Computed values

## trigonal Li2F [P-3m1, trigonal]
optB88-vdW results
remark: doubtful
D(E) averaged from about 0.2 eV below to about 0.2 eV above EF: 0.132 states/eV per atom